| Crystal | Symmetry | Theory | Onset of strong absorption (10 per μm) [eV] | Reflectance at 589 nm [%] | Refractive index at 589 nm | Extinction coefficient at 589 nm | Refractive index at 193 nm | Extinction coefficient at 193 nm |
|---|---|---|---|---|---|---|---|---|
| Ni2GeO4 | Fd-3m | DFT-HSE06 | 5.237 | 10.06 | 1.929 | 0.000 | 2.140 | 0.490 |